DFT results

LAK on r2SCAN geometries predicts that an In atom (bonded to 5 O at 2.02 to 2.57 Å) in reduced-density amorphous InGaZnO4 (ρ = 5.24 g cm⁻³) (defect-free, quenched sample 1) (remark: such values missed their lab check, which had only other elements; a learned potential made the glass) has a C_Q (e²qQ/h) of ¹¹⁵In of 257 MHz.